dissociation of MoOBr* into MoBr* and O* on the Si-terminated Mo3Si(110) surface precovered with 17.7 Si atoms/nm², 1.35 nm² surface supercell / rev-vdW-DF2 (remark: the saddle has no imaginary mode on a rigid slab; the search may have missed a lower arrangement of the layer) / TS Mo···O distance (bond cleavage): 2.37 Å / net adsorbate charge at the transition state from Bader analysis: -1.25 e / E_ZPE(TS) − E_ZPE(IS): -0.02 eV
the reaction MoO(PhEt)* → Mo(PhEt)* + O* on Mo(321) precovered with 13.2 O per nm², 1.67 nm² cell, PhEt: ethylbenzene / rev-vdW-DF2 (remark: the layer has a lower arrangement that the search missed; the barrier may be too high, as the path starts above the reactants' lowest state) / TS Mo···O distance (bond cleavage): 2.85 Å / TS imaginary mode frequency with a frozen slab (absolute value): 143 cm^-1 / net adsorbate charge at the transition state from Bader analysis: -0.40 e / E_ZPE(TS) − E_ZPE(IS): -0.02 eV